Calculated properties

PBEsol run on C solute diffusion along the fcc-Rh Σ7 (321)/[-111] symmetric tilt GB (remark: the same calculation in r2SCAN missed its lab check) finished: E_seg relative to the most stable bulk Rh site (negative = bound) = -0.41 eV